DFT results

Compound & Symmetry & Theory & Remark & Energy of mixing from HfFeIr2Co2Ga2 and HfFeIr2Ni2Ga2 in the P-4m2 structure [meV/atom] \\
\hline
orthorhombic Ga$_{2}$NiCoIr$_{2}$FeHf & #24 & BEEF-vdW & doubtful: it includes the strain energy of another functional's geometry & -1.760 \\